Simulation summary

Calculations on H2O adsorbed on a full inhibitor layer of trimethoxy(phenyl)silane (bound by SiPh(OMe)3 → SiC9H13O3* + ½ H2; 1.3 per nm²) on bare W(110) (1.48 nm² cell) with r²SCAN+rVV10 (remark: this method missed its lab check on layers' densities and losses; includes a rearrangement of the surface; some of the layer's molecules broke further as it was packed) yield an energy of molecular adsorption, with negative values meaning bound of -0.92 eV.